Computed values

* elementary step H2O* → OH* + H* on CO-covered Mo(321) with 9.0 preadsorbed CO per nm², lateral cell area: 1.11 nm²: RPBE//rev-vdW-DF2 (remark: the layer has a lower arrangement that the search missed; the layer rearranges into a higher form than its reference, and a lower one may exist; the search may have missed a lower arrangement of the layer; any barrier to entering the layer is left out) saddle-point energy with respect to the gaseous reactant 0.54 eV
* reaction Ru(cymene)(chd)* → Ru(cymene)* + chd* on Ru(0001) precovered with 5.7 CO per nm², 1.59 nm² cell, chd: 1,3-cyclohexadiene, cymene: p-cymene: RPBE//rev-vdW-DF2 (remark: the barrier may be too high, as the path starts above the reactants' lowest state; the path may rise further; any barrier to entering the layer is left out; only an estimate, as no saddle converged) saddle-point energy with respect to the gaseous reactant 3.62 eV
* the reaction NH3* → NH2* + H* on Rh(211) precovered with 5.6 Cl per nm², 1.07 nm² cell: r2SCAN+rVV10//rev-vdW-DF2 (remark: the same calculation in rev-vdW-DF2 missed its lab check on clean surfaces' barriers; the barrier may be too high, as the path starts above the reactants' lowest state; the layer rearranges into a higher form than its reference, and a lower one may exist; any barrier to entering the layer is left out; the slab's lower magnetic state isn't used) saddle-point energy with respect to the gaseous reactant 0.08 eV